Simulation summary

1. Na4Se3S (space group #156): r2SCAN electron density-of-states effective mass 0.41 m₀, effective DOS Nc (T = 300 K) 6.6e+18 cm⁻³, energy offset of the second conduction band from the first 1.52 eV, effective mass of holes 1.9 m₀, density-of-states mass md* for holes 4.2 m₀, effective density of states at the valence band edge at room temperature 2.2e+20 cm⁻³
2. Ba2In2Sn7 (space group #12): r2SCAN closest Sn–Sn contact distance 2.84 Å, distance between the nearest indium and tin atoms 3.13 Å, distance between the nearest barium and tin atoms 3.51 Å